With HSE06//r2SCAN+rVV10, we obtain for the removal of one surface atom as GeCl2(g) on Ge(100)-(2×1):H (one H on each dimer atom) after adsorbing 2.3 HCl per nm² (surface area of 1.28 nm² per cell) (remark: not checked against measurements; a rebuilt layer, which a real surface needn't reach; an upper bound) a ΔE_removal at the most favorable site found, with any ligands drawn from the surface of 2.23 eV.
Calculations on Ta diffusion along the Σ5(310)[001] STGB in fcc Rh with r2SCAN (remark: this method missed its lab check) yield a solute segregation energy from the preferred site in bulk rhodium (negative for binding) of -0.22 eV.
With ωB97M-V/SMD//B3LYP-D4 with no outer waters, we obtain for the aqueous conversion of [Ta(C6H5O3)(OH)4] (distorted octahedral, singlet, ligand bound by 1 carbonyl O and 1 phenolic O) to [TaO(C6H5O3)(OH)2] (square pyramidal, singlet, ligand bound by 1 carbonyl O and 1 phenolic O) (balanced by liquid water; ligand, in any protonation state: maltolate) (remark: not checked against measurements) a standard-state Gibbs free energy change (25 °C) of 17.8 kJ mol⁻¹.
Calculations on the recoil ejection of TiCl from the surface of chlorinated rutile TiO2(110), with 2.6 terminal Cl and 2.6 bridging Cl per nm² (TiCl launched as a whole along the outward normal, its Ti having 5 bonds to surface O and lying 2.21 Å below the outermost atom, 1.15 nm² surface cell, T = 0 K) with HSE06 on r2SCAN geometries (remark: not checked against measurements) yield an energy required to fully detach neutral TiCl without re-optimisation of either fragment of 16.32 eV.
Calculations on a Re dopant on an Al site in w-AlN (total magnetic moment 4 μB for q = 0 and 5 μB for q = -1, metastable configuration at q = 0) with HSE06 yield an acceptor ionization energy (−/0) of 3.97 eV and a (−/0) defect level below the bottom of the conduction band of 1.62 eV.
With r2SCAN with half a core hole, we obtain for an O atom (neighbours Ga at 1.82 Å (which has 4 O), Ga at 1.83 Å (4 O), Ga at 2.18 Å (5 O); 2.43 Å from the defect) at an O vacancy (charge +2; the missing O was bonded to 3 Ga; nearest metals Ga at 1.9 Å, Ga at 2.1 Å, Ga at 2.4 Å, Ga at 3.5 Å and Ga at 3.5 Å) in amorphous form of Ga2O3 (remark: such values missed their lab check; a learned potential made the glass) a shift in the O K-edge absorption threshold with respect to the same atom without the defect of -0.29 eV and a ΔE_centroid (O K-edge XAS, relative to the same atom without the defect) of -0.30 eV.
Calculations on an In atom (neighbours O at 2.05, 2.06, 2.14, 2.24, 2.48 and 2.55 Å; nearest metal Ga at 3.05 Å; 2.73 Å from the defect) at interstitial H (charge +1; as a hydroxyl; nearest metals Zn at 2.3 Å, Ga at 2.6 Å, In at 2.6 Å, In at 2.7 Å and Ga at 2.9 Å) in non-crystalline In–Ga–Zn oxide with [In]:[Ga]:[Zn] = 2:3:1 with HSE06 on r2SCAN geometries (remark: such values missed their lab check, which had only other elements; a learned potential made the glass) yield a ¹¹⁵In NMR quadrupolar coupling parameter C_Q of 189 MHz and a quadrupolar asymmetry of 0.64.
Calculations on H at an interstitial site in amorphous In-Sn oxide (In:Sn = 5:1 at. ratio) (averaged across sites) with HSE06 (relaxed in HSE06) (remark: a learned potential made the glass; not checked against measurements; some of its traps are shallow in r2SCAN, and may ionise in a larger cell) yield a total energy of the O–H configuration with two electrons trapped nearby minus that of the hydride, both at charge -1 of -0.60 eV.
With PBEsol on HSE06 geometries, we obtain for the La-Zn pair (La_{Al}–Zn_{Al}) in alpha-Al2O3 (R-3c) (charge 0, spin 1/2, about C1 symmetry, nucleus: La with 10 O at 2.14 to 3.00 Å, part of the defect, 4.12 Å from the atom with the most spin) (remark: the isotropic part lacks core polarization) an A_iso(¹³⁹La) of 9.34 MHz and an anisotropic ¹³⁹La hyperfine coupling constant b (A∥ = a + 2b) of 59.1 MHz.
Calculations on Tc on Hf's site in monoclinic HfO2 (P21/c) (charge +2, spin 1/2, about C1 symmetry, nucleus: Hf with 7 O at 2.04 to 2.25 Å, 3.42 Å from the atom with the most spin) with DD-PBE0 on HSE06 geometries yield a Voronoi spin population of the atom of 0.005 electrons.
With r2SCAN+rVV10//rev-vdW-DF2, we obtain for the cleavage of one Cl atom from adsorbed SiCl4 to form SiCl3* and Cl* on the Sc/Si termination of ScSi(010) (axes chosen so that c < a < b) (remark: the same calculation in rev-vdW-DF2 missed its lab check; it probably has a faster way to split; no saddle, as the path falls straight to the products; a reactant or product has no intact minimum) a peak energy of the proposed reaction pathway with respect to the gaseous reactant of -0.41 eV.
With rev-vdW-DF2, we obtain for the reaction Rh(CO)* → Rh* + CO* on Si-terminated MnP-type RhSi(011) (axes b < a < c) precovered with 15.2 Si per nm² (in-plane cell area 1.58 nm²) (remark: the surface itself rearranges) a d_TS(Rh-C), breaking bond of 2.87 Å, an imaginary frequency of the transition state (magnitude, rigid slab) of 72 cm-1, a net charge on the adsorbate at the saddle point (Bader partitioning) of -1.45 e and a zero-point vibrational energy correction to the forward reaction barrier of -0.03 eV.
With r2SCAN, we obtain for Sb substituting for Si at the coincidence interface of Si-terminated NiSi2(111) with N-terminated TiN(111) (one solute atom per 0.88 nm², matched at 7:12 surface cells, rotated by 10.9°, TiN strained by -2.8% and -2.8%) (remark: this method missed its lab check; an idealized interface, with no sites tried inside the TiN; the fracture surfaces are metastable; the conductor would break within itself first) a Δ(2γ_int) per solute atom in the Rice-Wang model, solute on the NiSi2 fracture surface (negative = embrittling) of -2.04 eV and a ΔW_sep/A, solute on the NiSi2 fracture surface of -0.37 J m⁻².
Calculations on a Ga vacancy near the Al2O3/As-terminated In0.5Ga0.5As(001) interface (8.4 Å into the In0.5Ga0.5As from interface 2, the lower As-terminated (001) face of In0.5Ga0.5As against Al2O3, at a site bonded to 4 As, Fermi level at the VBM of In0.5Ga0.5As, against α-Ga) with HSE06 (remark: one site in one model; a hybrid's energy for a metal is a doubtful reference; not checked against measurements) yield an E^f (q = -1) of 4.17 eV, an E^f (q = -2) of 4.30 eV and an E^f (q = -3) of 4.86 eV.
With PBEsol, we obtain for the band of the bend of NH bonded to Hf and N (mixed with the rock of CH3 bonded to N; the higher in wavenumber of 2 such; one mode per cell) at the reacting site after the step O-HfCl3* + Me2NNH2 → O-HfCl2(NHNMe2)* + HCl (earlier: HfCl4 binds at O-H and loses Cl as HCl) on α-cristobalite SiO2(101) with 4.9 single silanols per nm² (1.6 nm² cell) (remark: not checked against measurements; the product may have lower forms) an I_IR per cell (E ⊥ surface) of 0.4 km/mol.
With CCSD(T)//ωB97X-D3(BJ), we obtain for the gas-phase ion-pair formation e⁻ + SiF3(NEt2) → SiF3⁻ + NEt2⁺ (rearranged) + e⁻ (remark: not checked against measurements) a thermochemical threshold E_th(0 K) of 7.32 eV.
With LAK with a full core hole on r2SCAN geometries, we obtain for an O atom (neighbours Zn at 1.90 Å (which has 4 O), In at 2.08 Å (5 O), In at 2.15 Å (6 O), In at 2.28 Å (6 O)) in non-crystalline In–Ga–Zn oxide with [In]:[Ga]:[Zn] = 2:1:3 (defect-free, melt-quenched sample 3, broadened by 1 eV, energy scale aligned to the experimental peak of ZnO) (remark: such values missed their lab check; a learned potential made the glass) an energy of the 5th of 5 peaks in the oxygen K-edge X-ray absorption spectrum of 546.0 eV.
With LC-ωPBE-D3(BJ)/SMD//B3LYP-D4, we obtain for breaking of the silicon-oxygen (Si-O) bond of Si(CF3)(OH)2-OSiH3, a cluster model of a low-k film or a silane monolayer, by the F⁻ anion in water (3 added explicit waters, c(etchant) = 1 mol/L, along the associative path) (remark: this method missed its lab check) a largest free energy barrier at 25 °C measured from the reactants or any preceding minimum of 81.1 kJ mol⁻¹ and a log₁₀(k_TST/s⁻¹) per bond (25 °C, [etchant] = 1 M) of -1.4.
Calculations on an O atom (bonded to 1 In, 1 Ga and 2 Zn; 3.32 Å from the defect) at an O vacancy holding one H (charge +1; as H on metal; the missing O was bonded to 4 Zn; nearest metals Zn at 1.9 Å, Zn at 1.9 Å, Zn at 1.9 Å, Zn at 2.2 Å and Ga at 3.4 Å) in non-crystalline In–Ga–Zn oxide with [In]:[Ga]:[Zn] = 5:1:6 with HSE06 on r2SCAN geometries (remark: such values missed their lab check; a learned potential made the glass) yield a ¹⁷O quadrupole coupling constant (C_Q) of 2.47 MHz.
Calculations on the Au-Cr pair (Au_{Si}–Cr_{i}) in diamond cubic Si (charge -1, spin 2, about Cs symmetry, nucleus: Si with 4 Si at 2.32 to 2.42 Å and 1 Cr at 2.51 Å, 2.51 Å from the atom with the most spin) with HSE06 (remark: sensitive to the k-mesh; the isotropic part lacks core polarization) yield a ²⁹Si isotropic hyperfine coupling constant of 11.1 MHz and an axial component b of the ²⁹Si hyperfine tensor (A∥ = a + 2b) of 0.99 MHz.
Calculations on Si dangling bond with two Si and one O back bonds near the Si(001)/HfO2 interface (0.4 Å into the Si from interface 1, the upper (001) face of Si against HfO2, total charge 0, reaction: Si-H + NH3 → Si-NH2 + H2) with RPBE + transition-state theory with a kT/h prefactor (remark: one path at one site in one model; the products have a lower arrangement; not checked against measurements) yield a log10(k_rev/s⁻¹) with zero-point energy correction at 125 °C of -4.9 and a log10(k_rev/s⁻¹) with zero-point energy correction at 400 °C of 2.6.
With r2SCAN with a full core hole, we obtain for an O atom (neighbours Zn at 1.94 Å (which has 4 O), In at 2.05 Å (5 O), In at 2.20 Å (6 O), In at 2.27 Å (6 O)) in indium zinc oxide (amorphous, 5 In per 1 Zn) (defect-free, melt-quenched sample 7, broadened by 1 eV, energy scale aligned to the experimental peak of ZnO) (remark: such values missed their lab check; a learned potential made the glass) an O K-edge absorption onset at a cross section of 0.25 Mb of 531.37 eV, a spectral centroid E_c of the oxygen K-edge absorption in the range 528 to 548 eV of 538.67 eV, a photon energy of the 1st of 3 absorption maxima at the oxygen K edge of 533.4 eV, an O K-edge XAS peak position (peak 2 of 3) of 537.5 eV and an oxygen K-edge NEXAFS peak position (3rd peak out of 3) of 545.3 eV.
With r2SCAN, we obtain for Cl trapped at a vacancy of Ni in Ni2Si (Pnma) (the lowest of the inequivalent Ni sites, Cl next to 8 Ni, one Si atom moved from its own site to a site of Ni, including the vacancy's formation, Cl taken from Cl2 gas, removed Ni referred to the pure element) (remark: not checked against measurements) a solution energy without ZPE correction of 4.90 eV and a ZPE-corrected solution energy of 4.93 eV.
Calculations on interstitial Fe in TiZrPb2O6 (R3m) with DD-RSH-CAM (remark: a lower state may be missing; less sure for a partly filled d or f shell; a charge may not be stable; an unsure finite-size correction; this method missed its lab check) yield a (5+/6+) defect level above the top of the valence band of 0.23 eV and a (5+/6+) defect level below the bottom of the conduction band of 4.18 eV.